DFT results

Compound  Symmetry  Case  Functional  Work function φ [eV]
HfVGa intermetallic  No. 129  (100) face, d_slab = 9.2 Å  DFT (PBEsol)  3.98
FePdNi4 intermetallic  No. 12  (100) face, d_slab = 11.3 Å  DFT (r2SCAN)  4.42
rubidium oxide (RbO2)  No. 15  (010) face, d_slab = 6.8 Å  r²SCAN+D3(BJ)  3.63
Ag2In3Bi  Fmm2  (110) surface, 7.4 Å film  DFT (PBEsol)  3.96